{"formula": "C9H14ClNO6", "sg": "C2/c, No. 15", "xc": "HSE06", "theoretical E_g (direct) [eV]": 4.42, "theoretical fundamental gap including spin–orbit effects [eV]": 4.39}
{"formula": "Cs2KYF6", "sg": "Fm-3m", "xc": "HSE06", "theoretical E_g (direct) [eV]": 8.77, "theoretical fundamental gap including spin–orbit effects [eV]": 8.76}